Computed values

[GGA-PBEsol] trigonal GaBNP in P3m1, No. 156: formation energy = -0.12 eV/atom
[r²SCAN] cubic InCuAuZr in F-43m, No. 216: formation energy = -0.38 eV/atom
[HSE] tetragonal HfAsN in P4/nmm, No. 129: formation energy = -1.16 eV/atom
[TPSS] NaLiHgF6 in P312 (remark: doubtful: it includes the strain energy of another functional's geometry): formation energy = -1.70 eV/atom